DFT results

1. monoclinic Ga₂In₄N₃As₃ (Cm, No. 8): PBE+D3(BJ) density of states within about 0.4 eV of the Fermi level 0.154 states/eV per atom
2. PdSe2 (Pa-3), -1.2% uniaxial strain along [001]: rev-vdW-DF2 density of states within about 0.4 eV of the Fermi level 0.565 states/eV per atom, energy relative to the unstrained cell 0.412 meV/atom, uniaxial stress, positive in tension -0.631 GPa
3. Mo6Co7 (R-3m): PBEsol density of states within about 0.4 eV of the Fermi level 1.177 states/eV per atom, spin polarisation near the Fermi level -4.88 %, largest spin moment on one atom 0.942 μB
4. C14 Mn₂Zr, +1.5% uniaxial strain along [11-20]: PBE density of states within about 0.4 eV of the Fermi level 1.248 states/eV per atom, spin polarisation near the Fermi level 13.23 %, largest spin moment on one atom 0.921 μB